Computed values

DFT (r2SCAN) gives K3NbO(HF2)F5 (C2/c) an electron mass (at 5° from [10−1]) of 41 m_e.
r2SCAN+rVV10 gives TlSbBr4 (C2/c) an electron mass (at 15° from the normal to the ab plane) of 0.50 m_e, an electron mass (along b) of 0.61 m_e and an electron mass (at 15° from a) of 3.0 m_e.
DFT (r2SCAN) predicts that Y2O(CN2)2 (C2/c) has an electron mass (at 6° from c) of 0.80 m_e, an electron mass (at 6° from the normal to the bc plane) of 2.2 m_e and an electron mass (along b) of 4.7 m_e.
r2SCAN+rVV10 gives C10H6AgNO2 (C2/c) an electron mass (along b) of 3.4 m_e, an electron mass (at 5° from the normal to the bc plane) of 4.3 m_e and an electron mass (at 5° from c) of 11 m_e.
DFT (r2SCAN) predicts that K2ThRe2N6 (C2/m) has an electron mass (along b) of 0.49 m_e, an electron mass (along c) of 0.65 m_e and an electron mass (normal to the bc plane) of 12 m_e.
r2SCAN+U gives Sr2Cr2O7 (C2/m) an electron mass (at 36° from the normal to the ab plane) of 4.0 m_e, an electron mass (along b) of 5.6 m_e and an electron mass (at 36° from a) of 18 m_e.
r2SCAN+rVV10 gives PdS6Br2 (P-1) an electron mass (at 17° from [1−10]) of 0.52 m_e, an electron mass (at 12° from [01−1]) of 4.9 m_e and an electron mass (at 25° from [101]) of 13 m_e.
DFT (r2SCAN) gives Y4Hf3O12 (P-1) an electron mass (at 15° from [01−1]) of 1.7 m_e, an electron mass (at 29° from [1−1−1]) of 2.5 m_e and an electron mass (at 19° from the normal to the bc plane) of 5.4 m_e.